Within rev-vdW-DF2 on r2SCAN+rVV10 geometries, one Xe atom in densified amorphous SiO2 (at one cell's lowest site, centred 2.68 Å from the nearest atom of the undisturbed glass, closest contact Xe to O 3.12 Å) (remark: not checked against measurements; the glass is a bond-switching model) is found to have a solution energy (from the free gas, negative if bound) of 0.41 eV.
CsCl-type MgAu was studied in RPBE, where its lattice constant a equals 3.3419 Å. When it is measured, a = 3.26 Å (CsCl type).
Within PBEsol (partly with r2SCAN force constants) + T-matrix and Boltzmann transport, the point defect Au_C in 4H-SiC (space group P63mc) (4H phase, 1×10²⁰ cm⁻³ defects on C h sites, charge state +3, without free-carrier scattering) (remark: the same calculation in r2SCAN missed its lab check on dopants that give free carriers; the defect's scattering is probably a little low; from a small supercell, whose images affect the defect strongly) is found to have a mean phonon-defect scattering rate from the force-constant change alone (2 THz) of 0.47 ns⁻¹, a mean phonon-defect scattering rate from the force-constant change alone (3 THz) of 3.2 ns⁻¹, a mean phonon-defect scattering rate from the force-constant change alone (4 THz) of 31 ns⁻¹, a mean phonon-defect scattering rate from the force-constant change alone (6 THz) of 72 ns⁻¹, a mean phonon-defect scattering rate from the force-constant change alone (8 THz) of 110 ns⁻¹ and a mean phonon-defect scattering rate from the force-constant change alone (12 THz) of 99 ns⁻¹.
the complex stacking fault on (1 1 1) with displacement vector 1/6[1 1 -2] in L12 Al3Sc was studied in r2SCAN, where its excess volume per area equals 0.21 Å, its shortest Al-Al distance equals 2.81 Å, its shortest Al-Sc distance equals 2.83 Å and its shortest Sc-Sc distance equals 3.15 Å.